| compound | symmetry | system | theory | remark | result |
|---|---|---|---|---|---|
| quartz (silicon(IV) oxide) | P3$_2$21, no. 154 | ($\mathrm{Sn_{Si}}$–$\mathrm{V_{O}}$) defect complex, charge -1, spin 1/2, about C1 symmetry, nucleus: O with 1 Si at 1.57 Å and 1 Sn at 2.04 Å, 2.04 Å from the atom with the most spin | DD-PBE0 on HSE06 geometries | - | isotropic ¹⁷O hyperfine coupling a -124 MHz; axial ¹⁷O hyperfine coupling b (A∥ = a + 2b) -13.9 MHz; quadrupole coupling eQVzz/h of ¹⁷O -4.18 MHz; net spin on the atom (in its Voronoi cell) 0.098 electrons |
| monoclinic hafnium(IV) oxide | P2$_1$/c, no. 14 | $\mathrm{W_{i}}$, charge -3, spin 1/2, about C1 symmetry, nucleus: O with 4 Hf at 2.18 to 2.29 Å and 1 W at 2.23 Å, 2.23 Å from the atom with the most spin | HSE06 | this charge is never the stable one | isotropic ¹⁷O hyperfine coupling a -41.5 MHz; axial ¹⁷O hyperfine coupling b (A∥ = a + 2b) -3.53 MHz; quadrupole coupling eQVzz/h of ¹⁷O -1.91 MHz; field-gradient asymmetry η 0.26; net spin on the atom (in its Voronoi cell) 0.024 electrons; net s spin on the atom (in its PAW sphere) 0.004 electrons |